First-principles data

compound  space group  method  ΔEf [eV/atom]
Nd4Ni7In8  Cmmm  r²SCAN  -0.45